Computed values

According to HSE06 (relaxed in HSE06) + transition-state theory with r²SCAN prefactors, a pair of H atoms in an O vacancy of amorphous InGaZnO4 (cooling rate 270 K/ps) (mean over sites) (remark: a learned potential made the glass; not checked against measurements; in r2SCAN it would probably ionise first at some sites; a larger cell would probably lower r2SCAN's barrier at some sites) has a log10 of the lowest-barrier hop's rate per second (charge 0, from two H on metals to H2, at 100 °C) of -7.7, a log10 of the lowest-barrier hop's rate per second (charge 0, from two H on metals to H2, at 250 °C) of -1.6 and a log10 of the lowest-barrier hop's rate per second (charge 0, from two H on metals to H2, at 400 °C) of 1.8. According to HISS + transition-state theory with r²SCAN prefactors, H interstitial in amorphous In-Y-O (In:Y = 5:1) (mean over sites) (remark: a learned potential made the glass; not checked against measurements) has a log10 of the lowest-barrier hop's rate per second (charge +1, the proton moves to another O, at 100 °C) of 4.3 and a log10 of the lowest-barrier hop's rate per second (charge +1, the proton moves to another O, at 250 °C) of 6.8.